Calculated properties

ωB97M-V//ωB97X-D3(BJ) gives the gas-phase dissociation SnCl3(SMe)⁺ → SnCl2(SMe)⁺ + Cl (remark: not checked against measurements) a dissociation energy (T = 0 K) of 2.10 eV.
ωB97M-V//ωB97X-D3(BJ) gives ZnCl(NSi2H6)⁻(g) → Zn(NSi2H6)⁻(g) + Cl(g) (remark: not checked against measurements) a dissociation energy (T = 0 K) of 3.45 eV.
ωB97M-V//ωB97X-D3(BJ) gives the gas-phase dissociation InH3(NMe3)⁺ (in loosely held pieces) → InH3⁺ (as loosely held pieces) + NMe3 (remark: not checked against measurements) a dissociation energy (T = 0 K) of 1.99 eV.
ωB97M-V//ωB97X-D3(BJ) gives the gas-phase fragmentation of the loose ion–neutral complex AlCl3(OH2)⁻ to Cl⁻ + AlCl2(OH2) (remark: not checked against measurements) a dissociation energy (T = 0 K) of 2.57 eV.
ωB97M-V//ωB97X-D3(BJ) predicts that the dissociation of rearranged CoClBr2⁺ into CoBr2⁺ and Cl in the gas phase (remark: not checked against measurements; unsure, as CCSD(T) disagrees; an electronic state is unsure; a ground state's spin is unsure) has a dissociation energy (T = 0 K) of 2.51 eV.
ωB97M-V//ωB97X-D3(BJ) predicts that the gas-phase dissociation 2-C5F8⁻ → CF3CF2CCCF2⁻ + F (parent molecule: octafluoro-2-pentyne) (remark: not checked against measurements) has a dissociation energy (T = 0 K) of 3.57 eV.
ωB97M-V//ωB97X-D3(BJ) predicts that the gas-phase dissociation SiFClBr⁻ → SiFCl + Br⁻ (remark: not checked against measurements) has a dissociation energy (T = 0 K) of 1.60 eV.
ωB97M-V//ωB97X-D3(BJ) predicts that the gas-phase dissociation SiMe2(nPr)⁻ → SiMe(nPr)⁻ + CH3 (remark: not checked against measurements) has a dissociation energy (T = 0 K) of 3.21 eV.
ωB97M-V//ωB97X-D3(BJ) gives the dissociation of gas-phase OsF6⁺ into OsF5⁺ and F (remark: not checked against measurements) a dissociation energy (T = 0 K) of 2.04 eV.
ωB97M-V//ωB97X-D3(BJ) gives the gas-phase dissociation MoSCl⁺ → MoCl⁺ + S (remark: not checked against measurements; unsure, as CCSD(T) disagrees) a dissociation energy (T = 0 K) of 3.98 eV.
ωB97M-V//ωB97X-D3(BJ) predicts that the gas-phase dissociation MgCp(NCO)⁺ → MgCp + NCO⁺ (remark: not checked against measurements) has a dissociation energy (T = 0 K) of 7.71 eV.
ωB97M-V//ωB97X-D3(BJ) gives the gas-phase dissociation TiCl4⁻ → TiCl3 + Cl⁻ (remark: not checked against measurements; unsure, as CCSD(T) disagrees) a dissociation energy (T = 0 K) of 3.13 eV.